Compound & Symmetry & Functional & one-dimensional rms displacement of Ba atoms at 0 K [angstrom] & one-dimensional rms displacement of Cu atoms at 0 K [angstrom] & one-dimensional rms displacement of Ga atoms at 0 K [angstrom] & one-dimensional rms displacement of S atoms at 0 K [angstrom] \\
\hline
monoclinic Ba2CuGaS4 & P21/m, #11 & DFT-r2SCAN & 0.042 & 0.055 & 0.043 & 0.057 \\